Calculated properties

Within r2SCAN+U, MnFe2F8 (I-42m) is found to have a volume of 11.4 Å³/atom.
Within DFT-r2SCAN, intermetallic TiNiRhPd (No. 47) is found to have a volume of 13.4 Å³/atom.